Simulation summary

Task: estimate the r2SCAN on HSE06 geometries result for the Au_{Si} defect in silicon (Si) (charge +1, spin 1, about Cs symmetry, nucleus: Si with 3 Si at 2.33 to 2.38 Å and 1 Au at 2.44 Å, 2.44 Å from the atom with the most spin, mean of 2 alike) (remark: the ground state is unsure; the isotropic part lacks core polarization).
Answer: isotropic ²⁹Si hyperfine coupling a -35.0 MHz and axial ²⁹Si hyperfine coupling b (A∥ = a + 2b) -12.7 MHz

Q: What does PBEsol on HSE06 geometries give for interstitial C in 3C-SiC [F-43m] (3C polytype, charge 0, spin 1, about D2d symmetry, nucleus: Si with 4 C at 1.88 to 1.90 Å, 3.05 Å from the atom with the most spin, mean of 4 alike) (remark: not a gapped ground state in this method; the isotropic part lacks core polarization)?
A: The isotropic ²⁹Si hyperfine coupling a is -4.20 MHz and the axial ²⁹Si hyperfine coupling b (A∥ = a + 2b) is -0.33 MHz.